According to LAK on r²SCAN geometries, an In atom (bonded to 5 O; 3.54 Å from the defect) at interstitial H (charge -1; as H on metal; nearest metals Ga at 1.6 Å, In at 2.7 Å, Ga at 2.7 Å, Ga at 2.9 Å and Zn at 2.9 Å) in low-density amorphous InGaZnO₄ (5.24 g/cm³) (remark: such values missed their lab check, which had only other elements; a learned potential made the glass; usually not the lowest form at this charge; the sign means little, as η is near 1) has a ¹¹⁵In quadrupolar coupling constant C_Q of -86 MHz.